hydroxyl-covered MgO(111) with a starting bridging OH coverage of 13.1 nm⁻², after ligand exchange of 9.8 OH per nm² for Br, 0.92 nm² cell by HSE06//r²SCAN+rVV10 (remark: a rebuilt layer, which a real surface needn't reach) => shift of the vacuum level from the unmodified surface (against the potential deep in the slab) 4.39 eV
silicon (111) surface, initially bare with a (2×2) adatom and rest-atom structure, with 3.9 × 10¹⁴ F atoms/cm² adsorbed, 1.53 nm² cell by r²SCAN+rVV10 (remark: this method missed its lab check on level shifts) => shift of the vacuum level from the unmodified surface (against the potential deep in the slab) 0.66 eV
F/H-terminated GaN(10-10) (F on every top Ga, H on every top N) in which 4.1 N nm⁻² have each been exchanged for 3 F, 0.99 nm² cell by HSE06//r²SCAN+rVV10 => shift of the vacuum level from the unmodified surface (against the potential deep in the slab) 1.32 eV
initially bare monoclinic WO3(001), after adsorbing 2.8 HCl per nm², 1.08 nm² cell by HSE06//r²SCAN+rVV10 => shift of the vacuum level from the unmodified surface (against the potential deep in the slab) 0.17 eV
initially bare tetragonal SrTiO3(001), SrO-ended, after adsorbing 7.4 HBr per nm², 1.21 nm² cell by r²SCAN+rVV10 (remark: a rebuilt layer, which a real surface needn't reach) => shift of the vacuum level from the unmodified surface (against the potential deep in the slab) 3.86 eV
reconstructed clean β-Si₃N₄(0001) surface after adsorption of 4.0 Cl/nm², 1.50 nm² cell by RPBE//r²SCAN+rVV10 (remark: a rebuilt layer, which a real surface needn't reach) => shift of the vacuum level from the unmodified surface (against the potential deep in the slab) 0.18 eV
diamond(100)-(2×1), with one H on each dimer atom, after replacing 7.9 H per nm² by Br, 1.01 nm² cell by rev-vdW-DF2//r²SCAN+rVV10 (remark: r2SCAN+rVV10 missed its lab check on level shifts) => shift of the vacuum level from the unmodified surface (against the potential deep in the slab) 1.89 eV
H-adsorbed rutile SnO₂(110), 1.6 H nm⁻², from the bare surface, 1.29 nm² cell by rev-vdW-DF2//r²SCAN+rVV10 (remark: electrons probably enter the slab's conduction band, so it's sensitive to the cell and method; sensitive to the slab's thickness) => shift of the vacuum level from the unmodified surface (against the potential deep in the slab) -1.43 eV
(11-20) face of 4H-SiC, initially bare, after uptake of 3.7 O per square nanometre, 1.07 nm² cell by HSE06//r²SCAN+rVV10 (remark: a lower structure may exist; a rebuilt layer, which a real surface needn't reach; r2SCAN+rVV10 missed its lab check on level shifts) => shift of the vacuum level from the unmodified surface (against the potential deep in the slab) 0.13 eV
a rearranged form of amorphous SiO2 with free OH, after adsorbing 4.1 HCl per nm², 1.45 nm² cell by HSE06//r²SCAN+rVV10 (remark: a rebuilt layer, which a real surface needn't reach; one patch of a glass that a learned potential made) => shift of the vacuum level from the unmodified surface (against the potential deep in the slab) 0.58 eV
hydroxylated α-Al₂O₃(0001) with 15.3 × 10¹⁴ bridging OH cm⁻², after replacing 10.2 × 10¹⁴ OH cm⁻² by Br, 1.37 nm² cell by RPBE//r²SCAN+rVV10 (remark: a rebuilt layer, which a real surface needn't reach) => shift of the vacuum level from the unmodified surface (against the potential deep in the slab) 2.93 eV
fluorinated monoclinic ZrO2(001), with 7.5 bridging F per nm², after replacing 1.9 O per nm² by 2 F each, 1.07 nm² cell by HSE06//r²SCAN+rVV10 (remark: a rebuilt layer, which a real surface needn't reach) => shift of the vacuum level from the unmodified surface (against the potential deep in the slab) 0.67 eV
initially bare rutile GeO2(110), after replacing 5.6 O per nm² by S, 1.07 nm² cell by r²SCAN+rVV10 (remark: a rebuilt layer, which a real surface needn't reach; sensitive to the slab's thickness) => shift of the vacuum level from the unmodified surface (against the potential deep in the slab) -0.18 eV
(100) surface of Si₀.₅Ge₀.₅, reconstructed p(2×2) with buckled dimers and initially bare, after adsorbing 6.5 F per square nanometre, 1.23 nm² cell by rev-vdW-DF2//r²SCAN+rVV10 (remark: a rebuilt layer, which a real surface needn't reach; one random arrangement of the alloy; r2SCAN+rVV10 missed its lab check on level shifts) => shift of the vacuum level from the unmodified surface (against the potential deep in the slab) 0.96 eV
Ge(111):H, one H on each top Ge atom, after substituting Br for 2.4 H per nm², 1.25 nm² cell by r²SCAN+rVV10 (remark: this method missed its lab check on level shifts) => shift of the vacuum level from the unmodified surface (against the potential deep in the slab) 0.77 eV
HCl-adsorbed bixbyite Y₂O₃(111) (3.1 HCl/nm², initially bare), 1.94 nm² cell by rev-vdW-DF2//r²SCAN+rVV10 (remark: a rebuilt layer, which a real surface needn't reach) => shift of the vacuum level from the unmodified surface (against the potential deep in the slab) 0.18 eV
initially bare α-MoO3(010), after replacing 3.1 O per nm² by 2 Cl each, 1.29 nm² cell by HSE06//r²SCAN+rVV10 (remark: a rebuilt layer, which a real surface needn't reach; the slab may be too thin) => shift of the vacuum level from the unmodified surface (against the potential deep in the slab) -0.70 eV
AlN(0001), with three F for every four top Al atoms, after replacing 3.0 N per nm² by 3 F each, 1.00 nm² cell by HSE06//r²SCAN+rVV10 (remark: a rebuilt layer, which a real surface needn't reach; the polar slab has an unscreened field) => shift of the vacuum level from the unmodified surface (against the potential deep in the slab) 0.49 eV
fluorinated monoclinic HfO₂ (001) surface with 7.6 F in bridging sites per nm², after 1.9 HF per nm² adsorbed, 1.05 nm² cell by HSE06//r²SCAN+rVV10 (remark: the starting surface has a lower form) => shift of the vacuum level from the unmodified surface (against the potential deep in the slab) 0.20 eV
initially bare Cu₂O(111) after substitution of 7.3 O per nm², each by 2 Cl, 1.24 nm² cell by r²SCAN+rVV10 (remark: a rebuilt layer, which a real surface needn't reach) => shift of the vacuum level from the unmodified surface (against the potential deep in the slab) 1.31 eV
initially bare GaAs(110), after adsorbing 4.4 HBr per nm², 1.35 nm² cell by rev-vdW-DF2//r²SCAN+rVV10 (remark: r2SCAN+rVV10 missed its lab check on level shifts) => shift of the vacuum level from the unmodified surface (against the potential deep in the slab) 0.92 eV
hydroxylated hexagonal La₂O₃(0001) (rearranged, surface OH) with 6.7 HF/nm² adsorbed, 1.20 nm² cell by rev-vdW-DF2//r²SCAN+rVV10 (remark: a rebuilt layer, which a real surface needn't reach) => shift of the vacuum level from the unmodified surface (against the potential deep in the slab) 1.22 eV
InGaZnO₄ (amorphous, initially bare) after O → S substitution at 7.7 nm⁻², 1.16 nm² cell by RPBE//r²SCAN+rVV10 (remark: a rebuilt layer, which a real surface needn't reach; one patch of a glass that a learned potential made; the slab may be too thin) => shift of the vacuum level from the unmodified surface (against the potential deep in the slab) 0.55 eV